DFT results

Formula  Space group  System  Method  Remark  Result
adsorbate-free Ta (110) facet  -  O atom (in C8H10O2Ru; bonded to C, and to 3 Ta of the surface; one of 2 alike) of the adsorbed product of the step Ru(dmbd)(CO)3 → Ru(dmbd)(CO)2* + CO* (dmbd = 2,3-dimethylbutadiene), surface coverage 0.81 nm⁻²  RPBE ΔSCF on r2SCAN+rVV10 geometries  its lab check passed, but had no case like this; the product may have lower forms  Fermi-referenced O 1s XPS binding energy calibrated to a single measured peak 532.16 eV
Si-doped m-HfO2 (P21/c), 6.25 cat% Si  -  coherent with the (111) plane of the polar phase at -2% biaxial strain, in its own most stable orientation, one SQS supercell (Hf30Si2O64)  HSE06 on r2SCAN+rVV10 geometries  not checked against measurements; the monoclinic phase is strongly distorted  energy above the polar Pca2_1 film -63.5 meV per formula unit
w-AlN  -  Al_{N} center, charge +3, spin 1/2, about C1 symmetry, nucleus: N with 4 Al at 1.83 to 1.93 Å, 2.82 Å from the atom with the most spin  r2SCAN on HSE06 geometries  this charge is never the stable one  C_Q(¹⁴N) -0.30 MHz; site spin magnetisation (Voronoi-cell integration) 0.060 electrons
Si DB with N_2O backbonding near the Si4O5N2/Si(001) interface  -  1.9 Å into the amorphous Si4O5N2 from interface 1, total charge 0, reaction: Si• + NH3 → Si-NH2 + H  HSE06 + transition-state theory with a kT/h prefactor  one path at one site in one model; the bonds that change differ from those named; the released atom ends up bonded, not free; not checked against measurements  log10 of the reverse-reaction rate per second with zero-point vibrational energy correction, 125 °C -1.4; log10 of the reverse-reaction rate per second with zero-point vibrational energy correction, 400 °C 4.7
gas-phase O⁺ formation via e⁻ + InO → In + O⁺ + 2e⁻  -  -  PBE0-D3(BJ)//ωB97X-D3(BJ)  not checked against measurements  0 K thermochemical threshold energy 17.12 eV
W_2 cluster on a 1T-PtSe2 monolayer  -  most stable configuration found, no reaction with the surface  GGA-PBEsol  the same calculation in r2SCAN+rVV10 missed its lab check; rests on an intact structure that is metastable against reacting with the surface; the flat form isn't level  per-atom energy with the bulk metal as zero 4.92 eV; E_b/n relative to isolated gas-phase atoms (positive = bound) 4.22 eV
the second transition state in the aqueous cleavage of the Ge-F bond of [GeF4-F]⁻ by acid hydrolysis with H3O⁺  -  3 further explicit waters, etchant at 1 mol/L, associative path; at this point: Ge-F breaks and 2 H transfers  B3LYP-D4/C-PCM  -  r(Ge–F_leaving) 2.673 Å; magnitude of the imaginary wavenumber 64 cm-1
rock-salt MgO  -  As_{Mg} center, chemical potentials referenced to the elemental phases  r2SCAN with HSE06 band edges  not checked against measurements  defect formation energy with E_F halfway between the VBM and CBM 6.40 eV; favored charge state for the Fermi level at the gap center 1 e
amorphous SiO2 surface with an OH density of 4.1 nm⁻²  -  inhibitor layer of phenol (bound by phenol + OH* → C6H5O* + H2O), 1.45 nm² periodic slab model  rev-vdW-DF2//r2SCAN+rVV10  r2SCAN+rVV10 missed its lab check on layers' densities and losses; one patch of a glass that a learned potential made; the slab has a lower form; this layer may not form  ΔE_rxn per added molecule, 0 → 0.7 nm⁻² -0.28 eV; ΔE_rxn per added molecule, 0.7 → 1.4 nm⁻² -0.04 eV; ΔE_rxn per added molecule, 1.4 → 2.1 nm⁻² 0.04 eV; ΔE_rxn per added molecule, 2.1 → 2.8 nm⁻² -0.19 eV; ΔE_rxn per added molecule, 2.8 → 3.4 nm⁻² -0.22 eV; ΔE_rxn per added molecule, 3.4 → 4.1 nm⁻² 0.27 eV
gas-phase DEA reaction OsF2 + e⁻ → OsF + F⁻  -  -  B2GP-PLYP-D3(BJ)//ωB97X-D3(BJ)  not checked against measurements; includes a large, rough spin-orbit shift  0 K thermochemical threshold energy 1.81 eV
(0001) facet of Ti5Si3, Si/Ti-terminated, with adsorbed CH3  -  periodic surface cell of 1.44 square nanometres  r2SCAN+rVV10//rev-vdW-DF2  not checked against measurements; run without spin, with rev-vdW-DF2's change with spin added  E_ads per adsorbate at 2.8 nm⁻² (average, negative = bound) -2.74 eV; E_ads per adsorbate at 4.2 nm⁻² (average, negative = bound) -2.35 eV; E_ads per adsorbate at 9.7 nm⁻² (average, negative = bound) -1.71 eV
bare Ru(0001)  -  reaction [C2H5O]* + HfCl4 → Cl* + [C2H5O]HfCl3 at a full inhibitor layer of ethanol (bound by EtOH → C2H5O* + ½ H2; 5.7 per nm²), 1.57 nm² cell, gas at 10 Pa  transition-state theory on optB88-vdW//r2SCAN+rVV10  not checked against measurements; a lower path may exist; from a constrained structure, not a true saddle; the top may be a constrained point on the way into the layer; with estimated vibrations  base-10 logarithm of the unimolecular rate constant from the adsorbed state in s⁻¹ at 250 °C 10.7
freestanding (011)-oriented Hf0.5Zr0.5O2 thin film 8 cation layers thick, cut from the ferroelectric orthorhombic Pca2_1 phase  -  polar c axis, layer-by-layer Hf/Zr ordering, 1 adsorbed HF per face per 37 Å² surface unit cell  PBEsol on r2SCAN+rVV10 geometries  not checked against measurements; it may have no barrier to the lower form; sensitive to the arrangement of H; only metastable  vacuum-level shift on going from the negatively to the positively polarised face -1.76 eV
non-polar orthorhombic (Pbcn) Hf0.5Zr0.5O2 with Gd on 6.25% of the cation sites and F on 3.12% of the anion sites  -  stress-free, one quasi-random Hf15Zr15Gd2O62F2 cell  HSE06 on r2SCAN+rVV10 geometries  not checked against measurements  total energy relative to the ferroelectric orthorhombic phase (Pca21) 29.4 meV per formula unit
gaseous MoCp2(OH)  -  name: bis(cyclopentadienyl)(hydroxo)molybdenum  ωB97M-V//ωB97X-D3(BJ)  -  spin multiplicity of the ground state 2
C(CC)CCHCHCH ring adsorbed on Al/Ni-terminated NiAl(110)  -  -  rev-vdW-DF2  -  d(C_ads–Al_surf), shortest 1.96 Å; d(C_ads–Ni_surf), shortest 2.01 Å; longest intra-adsorbate C-C bond length 1.49 Å
H interstitial defect in the vicinity of the monoclinic ZrO2(001)/a-SiO2 interface  -  at a depth of 4.7 Å from interface 1 in m-ZrO2, coordination 1 O at q = +1, 3 Zr at q = -1  HSE  one site in one model; shallow levels aren't counted  preferred charge state with E_F at the top of the valence band of monoclinic ZrO2 1 e; stable charge with the Fermi level at the CBM of monoclinic ZrO2 -1 e
t-phase (P42/nmc) Hf0.5Zr0.5O2 with Al and Ge dopants on 6.25% and 3.12% of the cation sites and compensating vacancies on 1.56% of the O sublattice  -  fully relaxed, single Zr15Hf14Al2GeO63 SQS  HSE  not checked against measurements; the tetragonal cell is distorted, and is tetragonal only on average  orientationally averaged ε_∞ 4.43
EI fragmentation ScH2(OH) + e⁻ → [OH]⁺ + ScH2 + 2e⁻ (gas phase)  -  -  ωB97M-V//ωB97X-D3(BJ)  not checked against measurements  0 K thermochemical threshold energy 18.53 eV
dipolar dissociation (DD) channel e⁻ + CrO2Cl2 → O⁻ + [CrOCl2]⁺ + e⁻ (gas phase)  -  -  B2GP-PLYP-D3(BJ)//ωB97X-D3(BJ)  not checked against measurements; the double hybrid and the other functionals disagree; spin-contaminated  0 K thermochemical threshold energy 15.38 eV
MgCl2 bulk phase  R-3m  etch reaction MgCl2(s) + 2 PEt3(g) → MgCl2(PEt3)2(g)  ωB97M-V//r2SCAN+rVV10  only r2SCAN+rVV10 has a lab check's verdict  energy of the overall reaction per atom removed 0.43 eV
CH3CH2CH2CH3 adsorbed on Ir(111)  -  -  detailed balance with unit sticking on optB88-vdW//rev-vdW-DF2  the same calculation in rev-vdW-DF2 missed its lab check on binding energies  base-10 logarithm of the desorption rate constant in s⁻¹ at 200 °C 9.4; base-10 logarithm of the desorption rate constant in s⁻¹ at 300 °C 10.5; base-10 logarithm of the desorption rate constant in s⁻¹ at 400 °C 11.2
O vacancy near the SiO2/Si(001) interface (model 3)  -  5.6 Å into the amorphous SiO2 from interface 1, site bonded to 2 Si, E_F at the VBM of Si, vs. O2 molecules  HISS  one site in one model; not converged with the cell's size; not checked against measurements  formation energy (q = +1) 7.73 eV
zinc-blende GaP  F-43m, #216  H_{i} center, net charge +1 per defect, number density 1 x 10^20/cm^3, scattering by free charge carriers excluded  PBEsol (partly with r2SCAN force constants) + T-matrix and Boltzmann transport  the same calculation in r2SCAN missed its lab check on dopants that give free carriers; the defect's scattering is probably a little low; rough, as an atom is too loosely held to be harmonic  relative lowering of the 300 K lattice thermal conductivity 70 %; defect contribution to the thermal resistivity at 300 K 24 m K/kW
alpha-Al2O3  R-3c  Sn on Al's site, charge +1  HSE  -  minimum principal value of the onsite force-constant tensor Φ_ii of the tin atom 31.4 eV/Å²; on-site force constant of Sn along the intermediate principal axis 38.5 eV/Å²; maximum principal value of the onsite force-constant tensor Φ_ii of the tin atom 38.5 eV/Å²
clean Ge(001)-2x1, Si top layer  -  reaction Ge2H6(g) → GeH3* + GeH3* (dissociative adsorption; the two halves go to facing atoms of two dimer rows) at whichever two nearby dimer atoms give the lowest path (bare Si and bare Si), 2.56 nm² simulation cell  transition-state theory on r2SCAN+rVV10  this method missed its lab check on barriers; a state with two lone dangling bonds may have a lower, spin-polarized form  log10 r (r in s⁻¹ per free site), from the gas phase at 1 Torr and 300 °C 1.9; log10 r (r in s⁻¹ per free site), from the gas phase at 1 Torr and 400 °C 1.9; log10 r (r in s⁻¹ per free site), from the gas phase at 1 Torr and 500 °C 1.9; log10 of the rate coefficient in s⁻¹ for crossing the barrier out of the adsorbed state at 300 °C 7.4; log10 of the rate coefficient in s⁻¹ for crossing the barrier out of the adsorbed state at 400 °C 8.2; log10 of the rate coefficient in s⁻¹ for crossing the barrier out of the adsorbed state at 500 °C 8.7
gaseous titanium tetraiodide (TiI4)  -  Ti atom (bonded to 4 I), isolated molecule  r2SCAN+rVV10  -  r(Ti-I) 2.54 Å
H⁺ elimination from PbH3⁺ in vacuum to yield PbH2  -  -  ωB97M-V//ωB97X-D3(BJ)  not checked against measurements  ΔE_diss(0 K) 7.41 eV
the second transition state in the aqueous cleavage of the Si-Cl bond of SiCl2(OH)-Cl by HF  -  3 further explicit waters, etchant at 1 mol/L, associative path; at this point: Si-Cl breaks  B3LYP-D4/C-PCM  -  r(Si–Cl_leaving) 2.609 Å; magnitude of the imaginary wavenumber 99 cm-1
gaseous GaCl2(OSiMe3)⁺  -  doublet, cation of: dichloro(trimethylsiloxo)gallium  ωB97X-D3(BJ)  -  energy of zero-point vibrations 3.165 eV
bcc W(110) slab with one C adsorbate atom per surface supercell  -  surface cell area 114 Å²  LAK + Boltzmann transport  the same calculation in r2SCAN missed its lab check  diffusivity of surface scattering, 1 - p (0 if perfectly specular) 0.322; ⟨Δρ·d⟩ per surface, average over current directions, thick film 5.25 μΩ cm nm; (ρ − ρ_bulk)·d per surface of a thick film, current parallel to [001] 6.83 μΩ cm nm; (ρ − ρ_bulk)·d per surface of a thick film, current parallel to [1-10] 3.66 μΩ cm nm; cross section for diffuse scattering per defect 33.4 Å²; resistivity-thickness product increment from surface defects, per unit areal density (1 nm⁻²), referenced to the clean surface 5.45 μΩ cm nm
a-Ga2O3  -  O atom (bonded to 3 Ga at 1.84 to 1.92 Å) (the 2nd highest in coupling of 3 such), no defects, quench #4  r2SCAN with semicore states  such values missed their lab check; a learned potential made the glass  ¹⁷O NMR quadrupolar coupling parameter C_Q 4.06 MHz